First-principles data

Task: estimate the HSE result for ordered ScTe0.5S0.5 in P63/mmc.
Answer: elastic constant C33 164.1 GPa, elastic constant C44 74.05 GPa, Poisson's ratio (Hill average) 0.261, longitudinal speed of sound in a polycrystal 5.595 km/s, transverse speed of sound in a polycrystal 3.180 km/s and elastic Debye temperature 383.1 K

Task: estimate the rVV10 result for NbBTe in R-3m.
Answer: elastic constant C33 79.43 GPa, elastic constant C44 25.67 GPa and Poisson's ratio (Hill average) 0.223

Q: What does GGA-PBEsol give for Ga2GeTe in I-42d?
A: The elastic constant C33 is 81.34 GPa, the elastic constant C44 is 38.12 GPa, the Poisson's ratio (Hill average) is 0.255, the longitudinal speed of sound in a polycrystal is 4.135 km/s, the transverse speed of sound in a polycrystal is 2.372 km/s and the elastic Debye temperature is 263.9 K.

Task: estimate the HSE result for V2YGe2 in I4/mmm.
Answer: elastic constant C33 274.6 GPa, elastic constant C44 95.55 GPa and Poisson's ratio (Hill average) 0.272

Task: estimate the HSE12s result for Y2FeZnC in P4/mmm.
Answer: elastic constant C33 365.3 GPa, elastic constant C44 50.95 GPa, Poisson's ratio (Hill average) 0.235, longitudinal speed of sound in a polycrystal 5.898 km/s, transverse speed of sound in a polycrystal 3.472 km/s and elastic Debye temperature 439.3 K

Q: What does rVV10 give for Pb3Sb2S4Te2 in R-3m?
A: The elastic constant C33 is 54.70 GPa, the elastic constant C44 is 27.61 GPa and the Poisson's ratio (Hill average) is 0.264.

Q: What does rVV10 give for SnPt3S8 in P-3m1?
A: The elastic constant C33 is 34.50 GPa, the elastic constant C44 is 17.60 GPa and the Poisson's ratio (Hill average) is 0.248.

Q: What does HSE give for NbHf2C3 in P-3m1?
A: The elastic constant C33 is 549.5 GPa, the elastic constant C44 is 228.4 GPa, the Poisson's ratio (Hill average) is 0.186, the longitudinal speed of sound in a polycrystal is 7.102 km/s, the transverse speed of sound in a polycrystal is 4.412 km/s and the elastic Debye temperature is 633.2 K.